Simulation summary

We ran r2SCAN meta-GGA on BaRh2Ga2 [I4/mmm, No. 139] and found that its photon-energy span of the hyperbolic band is 0.00 eV, its CIELAB chroma C*ab is 5, its CIELAB lightness is 76, its a* (redness/greenness) is 5, its CIE b* is -1 and its minimum plasma energy over polarizations is 2.74 eV. We ran r2SCAN meta-GGA on the (10-11) surface of Er2Fe3Al [R-3m] and found that its surface energy γ is 1.72 J/m².